Calculated properties

La2Ni2Ga (C2/c)
functional: DFT-r2SCAN
volume: 20.4 Å³ per atom

HfTaSi (P4/mbm, no. 127)
functional: DFT-r2SCAN
volume: 17.1 Å³ per atom

Au₆In (R3̄, no. 148)
functional: DFT-PBEsol
volume: 17.7 Å³ per atom

Ti₅Ru₆Al (Immm, no. 71)
functional: PET-OMat-S (machine-learned potential)
volume: 14.4 Å³ per atom

LaMoO4 (I41/amd)
functional: DFT-PBEsol
volume: 15.9 Å³ per atom

Co₂Zn₂SnGe (Amm2, no. 38)
functional: MACE-MPA-0 (machine-learned potential)
volume: 16.0 Å³ per atom

ZrTiSi₂Te₂ (P4mm, no. 99)
functional: DFT-PBEsol
volume: 19.6 Å³ per atom

Ba₆AlGa₃Ge₂Si₂ (P1, no. 1)
functional: MACE-MPA-0 (machine-learned potential)
volume: 31.1 Å³ per atom

SrTe₃ (P4̄2₁m, no. 113)
functional: DFT-PBEsol
volume: 31.3 Å³ per atom

KRb₂Tl₃I₆ (C2/m, no. 12)
functional: DFT-PBEsol
remark: doubtful: it relaxed to a cell whose proportions differ from the given one's by over 8%
volume: 43.9 Å³ per atom

CaBi₂O₄ (Fdd2, no. 43)
functional: DFT-PBEsol
volume: 16.2 Å³ per atom

Rb2PdBr3I (Amm2)
functional: DFT-HSE06
volume: 40.8 Å³ per atom

ScB4 (P4/mbm)
functional: DFT-r2SCAN
volume: 9.4 Å³ per atom

Mn₄Co₃CuZn₈ (Fmmm, no. 69)
functional: SevenNet-0 (machine-learned potential)
volume: 12.8 Å³ per atom

ordered In₀.₄Al₀.₆Sb (Imm2, no. 44)
functional: DFT-HSE06
volume: 31.5 Å³ per atom

Ti₄Fe₅Ga (P4/mmm, no. 123)
functional: DFT-PBEsol
volume: 12.2 Å³ per atom